Hf6IrAl2 (space group P-62m) by PBEsol, Reuss's bound at 300 K → PBEsol-calculated K_Reuss at 300 K 124 GPa
LaRhSb (space group Pnma) by PBEsol, Reuss's bound at 300 K → PBEsol-calculated K_Reuss at 300 K 99.7 GPa
Lu2Ni2Zn15 (space group R-3m) by PBEsol, Reuss's bound at 300 K → PBEsol-calculated K_Reuss at 300 K 97.3 GPa
SrAlSi (space group P-6m2) by PBEsol, Reuss's bound at 300 K → PBEsol-calculated K_Reuss at 300 K 49 GPa
NbB2 (space group R-3m) by PBEsol, Reuss's bound at 300 K → PBEsol-calculated K_Reuss at 300 K 278 GPa
Nb5Si3C Nowotny phase by PBEsol, Reuss's bound at 300 K → PBEsol-calculated K_Reuss at 300 K 207 GPa
Sm2ThAlC (space group P4/mmm) by PBEsol, Reuss's bound at 300 K → PBEsol-calculated K_Reuss at 300 K 80 GPa
Ga3Al2SiSb4 (space group C2) by PBEsol, Reuss's bound at 300 K → PBEsol-calculated K_Reuss at 300 K 53.4 GPa
M'-fergusonite ErTaO4 by PBEsol, Reuss's bound at 300 K → PBEsol-calculated K_Reuss at 300 K 147 GPa
Li6AuZn (space group Pm-3) by PBEsol, Reuss's bound at 300 K → PBEsol-calculated K_Reuss at 300 K 26.1 GPa
La3HfBi5 (space group P6_3/mcm) by PBEsol, Reuss's bound at 300 K → PBEsol-calculated K_Reuss at 300 K 58.8 GPa
D022 NbAl3 by PBEsol, Reuss's bound at 300 K → PBEsol-calculated K_Reuss at 300 K 129 GPa
Hf4Zr4N (space group P3m1) by PBEsol, Reuss's bound at 300 K → PBEsol-calculated K_Reuss at 300 K 116 GPa
Li3In (space group Fm-3m) by PBEsol, Reuss's bound at 300 K → PBEsol-calculated K_Reuss at 300 K 23 GPa
Tb2W2C3 (space group C2/m) by PBEsol, Reuss's bound at 300 K → PBEsol-calculated K_Reuss at 300 K 171 GPa
Li2LaIn (space group Fm-3m) by PBEsol, Reuss's bound at 300 K → PBEsol-calculated K_Reuss at 300 K 38.9 GPa